Simulation summary

Task: estimate the PBEsol ΔSCF on r2SCAN geometries result for Au_Ti in tetragonal SrTiO3 [I4/mcm] (charge -1, atom: Au with 6 O at 1.99 to 2.34 Å, part of the defect) (remark: such values missed their lab check, which had only other elements; the frozen core may make Au's shifts too large).
Answer: core-level Au 4f binding-energy shift (relative to Au on Ti's site at charge -3) 1.67 eV

Task: estimate the HSE06 at r2SCAN's lattice result for the Fe_Ga-P_N associate in wurtzite GaN (charge -1, Cs symmetry, local vibrational mode: the highest of 3, mainly a stretch of Ga-P, in a phonon gap) (remark: its lab check passed, but had no case like this).
Answer: harmonic wavenumber 477 cm-1

Q: What does rev-vdW-DF2 give for an ordered monolayer of the phosphonic acid C18H39O3P (R-PO(OH)2 → RPO3H* + H*, R = octadecyl, H* on a surface anion) on unfunctionalized RuO2(110) (coverage 5.1 molecules nm⁻², 2 per surface cell) (remark: this kind of calculation missed its lab check; r2SCAN+rVV10's magnetism here may be an artefact; such changes were mostly too negative; not every molecule is bonded to the surface; protons moved, so the layer isn't quite the equation's product; without spin, though the layer may be magnetic)?
A: The change in work function on coating is -0.83 eV.

Q: What does ωB97X-D3(BJ) give for gaseous GeH2ClSiH2Cl?
A: The dipole moment is 0.87 D.

Task: estimate the DFT-r2SCAN result for an O atom (bonded to 3 In and 1 Zn; 3.15 Å from the defect) at an O vacancy (charge 0; the missing O was bonded to 3 In and 1 Zn; nearest metals In at 1.6 Å, In at 2.1 Å, In at 2.4 Å, Zn at 2.7 Å and In at 3.7 Å) in amorphous In-Zn-O with In:Zn = 2:1 (remark: such values missed their lab check; a learned potential made the glass; it may ionize in a larger cell; the sign means little, as η is near 1).
Answer: quadrupole coupling C_Q of ¹⁷O -2.39 MHz and field-gradient asymmetry η 0.97

Task: estimate the PBEsol ΔSCF on r2SCAN geometries result for Sc on Hf's site next to W on Hf's site in monoclinic HfO2 [P21/c] (charge +1, atom: O with 1 W at 1.86 Å, 1 Hf at 2.18 Å and 1 Sc at 2.30 Å, 1.9 Å from the defect) (remark: such values missed their lab check).
Answer: core-level O 1s binding-energy shift (relative to the same site in the perfect crystal) 0.77 eV and core-level O 1s binding-energy shift (relative to the mean over O's sites in the perfect crystal) 0.54 eV

Q: What does DFT-HSE06 give for W_i in B-Nb2O5 [C2/c] (remark: a lower state may be missing; an unsure finite-size correction; a charge may not be stable; the guest may have taken a host atom's site; this method missed its lab check on levels)?
A: The zero phonon line (hole capture at charge +5) is 2.71 eV, the relaxation energy (hole capture at charge +5) is 1.30 eV, the mean phonon energy (hole capture at charge +5) is 80 meV, the lower bound on the Huang Rhys factor (hole capture at charge +5) is 16.3, the classical barrier to nonradiative capture (hole capture at charge +5) is 0.39 eV and the emission peak if radiative (hole capture at charge +5) is 1.41 eV.

Q: What does r2SCAN on r2SCAN+rVV10 geometries give for an O atom (bonded to C and Si, and to Zr of the surface; one of 3 alike) of intact adsorbed Si(OEt)4 on hydroxylated monoclinic ZrO2(-111), with 4.5 bridging OH per nm² (coverage 0.75 per nm²) (remark: a bond of the surface opens)?
A: The Bader charge of O (ground state) is -1.37 e, the Bader charge of O (with the core hole, counting its charge) is -0.80 e, the adsorbate's gain of Bader electrons with the core hole (which overstates the charge transfer) is 0.16 and the range of the initial-state O 1s shifts over the like atoms (highest less lowest) is 0.25 eV.

Task: estimate the r2SCAN+rVV10 result for the etch step (*Si)(*SiH)2Si• + COF2(g) → (*Si)(*SiH)2SiF + COF(g) (the dangling bond taking F from COF2) on H-terminated Si(110) (one H per surface Si atom) (1.25 nm² surface cell) (remark: its k-points omit Γ, so the gap may be too wide).
Answer: lowest unoccupied level of the slab (after the step, with any gaseous product gone, relative to vacuum) -3.37 eV

Q: What does HSE06+D3(BJ) give for an interstitial O atom close to the interface of amorphous HfO2 with single-layer WSe2 (0.1 Å into the monolayer WSe2 from interface 1, bonded to 1 Hf + 1 Se at charge 0, bonded to 3 Hf at charge -2) (remark: one site in one model)?
A: The net spin moment (charge state 0) is 0.00 μB, the length of the O atom's shortest bond, to Se (charge state 0) is 1.701 Å and the intrinsic atomic orbital (IAO) charge of the O atom (charge state 0) is -0.79 e.

Q: What does DFT (LDA) give for polar o-ZrO2 co-doped with cation-site Y (3.12%) and anion-site Cl (1.56%) (zero external stress, single Zr31YO63Cl SQS cell, concerted ferroelectric switching via tetragonal geometry) (remark: the same calculation in r2SCAN+rVV10 missed its lab check; real films switch at far lower fields)?
A: The intrinsic coercive field from the path's steepest slope (forward) is 11.2 MV/cm and the intrinsic coercive field from the path's steepest slope (backward) is 10.6 MV/cm.

Task: estimate the binary-encounter-Bethe (BEB) theory on G0W0 levels//ωB97X-D3(BJ) result for gaseous AlCl3(NH3) (name: amminetrichloroaluminium) (remark: not checked against measurements).
Answer: total electron-impact ionization cross section at 100 eV 15.3 Å², total electron-impact ionization cross section at 200 eV 11.8 Å², total electron-impact ionization cross section at 500 eV 6.70 Å² and total electron-impact ionization cross section at 1000 eV 4.01 Å²

Q: What does DFT-HSE06 give for a missing aluminum atom near the interface of Al0.5Ga0.5N coherently grown on GaN(0001) (1.6 Å into the Al0.5Ga0.5N from interface 1, the Ga face, (0001), of GaN against Al0.5Ga0.5N, at a site bonded to 4 N, Fermi level at the VBM of GaN, against fcc Al) (remark: one site in one model; the defect moves or rebonds away from this site; a hybrid's energy for a metal is a doubtful reference; not checked against measurements)?
A: The formation energy (charge +4) is 7.06 eV, the formation energy (charge +3) is 7.04 eV and the formation energy (charge +2) is 8.06 eV.

Task: estimate the HSE06 on r2SCAN geometries result for an In atom (bonded to 5 O; 3.91 Å from the defect) at interstitial H (charge -1; as H on metal; nearest metals Ga at 1.6 Å, Zn at 1.8 Å, Ga at 2.9 Å, Ga at 3.2 Å and In at 3.4 Å) in amorphous multicomponent oxide with In, Ga and Zn cations in a mole ratio of 3:2:1 (remark: such values missed their lab check, which had only other elements; a learned potential made the glass; usually not the lowest form at this charge).
Answer: quadrupole coupling C_Q of ¹¹⁵In 216 MHz

Q: What does DFT-HSE06 give for substitutional carbon (C_Hf) near the interface in an amorphous HfO2-on-SiO2 stack, both layers amorphous (a-SiO2 side, 0.1 Å from interface 2, site with 7 O nearest neighbors) (remark: one site in one model; a metastable level; includes a wider rearrangement of the stack; not converged with the cell's size; this method missed its lab check)?
A: The transition level above valence band of amorphous SiO2 (0/-1) is 5.14 eV, the transition level below conduction band of amorphous SiO2 (0/-1) is 2.33 eV, the transition level above valence band of amorphous HfO2 (-1/-2) is 2.79 eV, the transition level below conduction band of amorphous HfO2 (-1/-2) is 2.77 eV, the transition level above valence band of amorphous SiO2 (-1/-2) is 3.25 eV and the transition level below conduction band of amorphous SiO2 (-1/-2) is 4.22 eV.

Q: What does DFT-r2SCAN give for a Zn atom (bonded to 4 O; 2.54 Å from the defect) at interstitial H (charge +1; as a hydroxyl; nearest metals Ga at 2.4 Å, Zn at 2.5 Å, In at 2.6 Å, In at 2.8 Å and Zn at 3.4 Å) in amorphous multicomponent oxide with In, Ga and Zn cations in a mole ratio of 1:4:1 (remark: such values missed their lab check; a learned potential made the glass)?
A: The quadrupole coupling C_Q of ⁶⁷Zn is 25.1 MHz and the field-gradient asymmetry η is 0.76.

Q: What does r2SCAN-D4//rev-vdW-DF2 give for gaseous MoCl5 in the saturated vapor over solid Mo2Cl10 (molecular crystal in the P21/c structure, primitive cell of 4 formula units) (remark: the same calculation in rev-vdW-DF2 missed its lab check on differences between like compounds; melting and decomposition are ignored; the crystal's vibrations may need more k-points; the crystal's electronic state is unsure)?
A: The mole fraction (at the temperature where the vapor pressure is 1 Torr) is 1.

Task: estimate the r2SCAN with semicore states result for a Ga atom (bonded to 4 O at 1.82 to 1.91 Å) in amorphous Ga-Zn-O with Ga:Zn = 2:1 (pristine structure from quench run 7) (remark: such values missed their lab check; a learned potential made the glass).
Answer: quadrupole coupling C_Q of ⁷¹Ga 21.8 MHz

Q: What does B3LYP-D4/C-PCM give for the fifth transition state in the aqueous cleavage of the Si-N bond of SiF3-NHCH3 (a cluster model of SiCN) by H3PO4 (3 further explicit waters, etchant at 1 mol/L, associative path; at this point: Si-N breaks)?
A: The Si-N distance (bond to the leaving group) is 3.420 Å and the magnitude of the imaginary frequency is 61 cm-1.

Task: estimate the optB88-vdW//rev-vdW-DF2 result for the reaction CuI* + Al* → AlI* + Cu* on Al/Cu-terminated η2-CuAl(001) (axes b < c < a) (remark: the same calculation in rev-vdW-DF2 missed its lab check).
Answer: activation barrier from the separately adsorbed reactants 0.61 eV

Q: What does HISS give for F interstitial close to the Si(001)/Si4O5N2 interface (a-Si4O5N2 at 0.6 Å from interface 2, q = +1 with 1 bonded Si, q = -1 with 1 bonded Si, Fermi level at E_V(Si), against gas-phase F2 molecules) (remark: one site in one model; includes a wider rearrangement of the stack; the defect moves or rebonds away from this site; not checked against measurements)?
A: The formation energy (charge -1) is -2.21 eV.

Q: What does LAK on r2SCAN geometries give for an O atom (bonded to 4 In; 2.78 Å from the defect) at an O vacancy (charge 0; the missing O was bonded to 2 In and 2 Zn; nearest metals In at 1.5 Å, Zn at 1.9 Å, Zn at 2.4 Å, In at 2.5 Å and Zn at 2.9 Å) in amorphous In-Zn-O with In:Zn = 1:2 (remark: such values missed their lab check; a learned potential made the glass; includes a lasting rearrangement of the glass)?
A: The quadrupole coupling C_Q of ¹⁷O is 1.84 MHz.

Q: What does binary-encounter-Bethe (BEB) theory on G0W0 levels//ωB97X-D3(BJ) give for gaseous ZrCl(OH) (name: chloro(hydroxo)zirconium) (remark: not checked against measurements; a ground state's spin is unsure)?
A: The electron-impact ionization rate coefficient (Maxwellian electrons, kT = 2 eV) is 1.1e-15 m³/s, the electron-impact ionization rate coefficient (Maxwellian electrons, kT = 3 eV) is 5.6e-15 m³/s, the electron-impact ionization rate coefficient (Maxwellian electrons, kT = 5 eV) is 2.5e-14 m³/s and the electron-impact ionization rate coefficient (Maxwellian electrons, kT = 10 eV) is 1e-13 m³/s.

Task: estimate the DLPNO-CCSD(T)/CBS//B3LYP-D4 plus ωB97M-V/SMD solvation with no outer waters and a literature proton hydration energy result for the aqueous-phase conversion of [Sb(HO2)(OH)5]⁻ to [Sb(O2)(OH)5]²⁻ with release of H⁺ (ligand, in any protonation state: peroxide) (remark: the same calculation in ωB97M-V/SMD missed its lab check; the method's mean absolute error on like measurements is 4.4 log units).
Answer: pKa at 25 °C 19.6

Task: estimate the harmonic transition-state theory on RPBE//rev-vdW-DF2 result for the reaction Mo((CH3)3CN)2(N(CH3)2)2* + H* → Mo((CH3)3CN)2(N(CH3)2)* + HN(CH3)2* on Si-terminated Mo5Si3(110) (remark: the saddle is only one stage's, and another may be higher; DFT didn't follow the whole path).
Answer: log10 of the forward rate constant in s⁻¹ (200 °C, per site at unit coverages) -1.8, log10 of the forward rate constant in s⁻¹ (300 °C, per site at unit coverages) 0.8, log10 of the forward rate constant in s⁻¹ (400 °C, per site at unit coverages) 2.7 and log10 of the backward rate constant in s⁻¹ (300 °C, per site at unit coverages) 3.6

Q: What does LAK on r2SCAN geometries give for ZnSe (F-43m) with Br replacing 1.56% of the Se atoms (3.4×10²⁰ cm⁻³) (periodic dopants in charge state q = 0, undoped lattice parameters from r2SCAN, w/o SOC) (remark: not checked against measurements)?
A: The shift of the valence band edge on doping (aligned at the host's cores) is -0.025 eV, the spectral weight kept by the valence band edge is 97 %, the share of the valence band edge on Br is 0.2 %, the shift of the conduction band edge on doping (aligned at the host's cores) is -0.042 eV, the spectral weight kept by the conduction band edge is 99 % and the share of the conduction band edge on Br is 0.7 %.

Task: estimate the DFT-r2SCAN result for a Ga atom (bonded to 4 O; to 5 O without the defect; 2.30 Å from the defect) at an O vacancy holding one H (charge +1; as H on metal; the missing O was bonded to 2 In and 2 Ga; nearest metals Ga at 1.8 Å, In at 2.2 Å, Ga at 2.3 Å, In at 2.4 Å and Ga at 3.4 Å) in amorphous In-Ga-O with In:Ga = 2:1 (remark: not checked against measurements; a learned potential made the glass; the structure isn't a minimum in HSE06; without the cell's charged background, about 0.2 eV higher per unit of positive charge; with the core hole its sign may differ).
Answer: initial-state Ga 1s binding-energy shift (relative to its element's mean in the defect-free film) 0.39 eV and initial-state Ga 1s binding-energy shift (relative to the same atom without the defect) 0.47 eV

Task: estimate the DFT-r2SCAN result for a-SiO2 of ordinary density, built by bond switching, containing one interstitial La atom (E_F − E_VBM = E_g/2) (remark: not checked against measurements; the glass is a bond-switching model).
Answer: most stable charge state 1 e

Q: What does RPBE on r2SCAN+rVV10 geometries give for a shorted metal-ferroelectric-metal structure of Pca2_1 ZrO2(001) with Ti-terminated TiN(111) as top and bottom electrodes (8 cation planes thick, rock-salt TiN strained to fit the film, abrupt single-domain model, polarization counted from cubic fluorite, with 1 O removed for each outermost cation at its top interface) (remark: not checked against measurements; a band edge is near the Fermi level in r2SCAN+rVV10, so carriers may spill into the film; electrons in the film probably pin an interface's barrier; such voltages were far off in lab checks, mostly with the wrong sign)?
A: The built-in voltage (top electron barrier minus bottom, at zero displacement field) is 0.07 V.

Task: estimate the DFT-r2SCAN result for an O atom (neighbours Zn at 1.98 Å (which has 3 O), In at 2.05 Å (3 O), In at 2.20 Å (6 O), Zn at 2.38 Å (5 O); 2.9 Å from the defect) at an O vacancy holding one H (charge -1; as H on metal; the missing O was bonded to 1 In and 2 Zn; nearest metals Zn at 1.9 Å, Zn at 2.0 Å, In at 2.4 Å, In at 2.7 Å and Zn at 2.8 Å) in amorphous In-Ga-Zn oxide (In:Ga:Zn = 5:1:6) (remark: not checked against measurements; a learned potential made the glass; metals trap two of the electrons, and in HSE06 such forms are almost never as stable as charge +1; without the cell's charged background, about 0.2 eV higher per unit of positive charge; with the core hole its sign may differ).
Answer: initial-state O 1s binding-energy shift (relative to its element's mean in the defect-free film) 0.23 eV and initial-state O 1s binding-energy shift (relative to the same atom without the defect) 0.43 eV

Q: What does transition-state theory on r2SCAN+rVV10 give for the reaction NH2(g) + H* → NH3(g) (abstraction by a radical) at a surface C atom on H-terminated diamond(110) (1.07 nm² surface cell) (remark: this method missed its lab check on barriers)?
A: The log10 of the rate of crossing the barrier in s⁻¹ (from the gas at 1 Torr, per free site, 700 °C) is 4.1, the log10 of the rate of crossing the barrier in s⁻¹ (from the gas at 1 Torr, per free site, 900 °C) is 4.1 and the log10 of the rate of crossing the barrier in s⁻¹ (from the gas at 1 Torr, per free site, 1100 °C) is 4.1.

Q: What does DFT-r2SCAN give for Ce-doped InGaZnO4 (R3m, 11.1% of Zn sites substituted, 1.4×10²¹ cm⁻³) (crystalline, Ga and Zn in distinct layers, ordered neutral dopants, lattice constants fixed at pristine r2SCAN values, SOC neglected) (remark: not checked against measurements)?
A: The mean energy of the minority-spin Ce f level in the conduction band (above the valence band edge) is 5.06 eV, the bottom of the minority-spin Ce f level in the conduction band (above the valence band edge) is 4.43 eV, the top of the minority-spin Ce f level in the conduction band (above the valence band edge) is 5.72 eV, the filling of the minority-spin Ce f level in the conduction band is 0.0 % and the share on Ce of the minority-spin Ce f level in the conduction band is 80 %.